Fr₂AgCl₆ in Fm-3m, #225, at a pressure of 6 GPa
functional: HSE12
calculated VBM–CBM gap: 0.00 eV

Sn₃F₈ in P2₁/c, #14
functional: r²SCAN
calculated VBM–CBM gap: 3.79 eV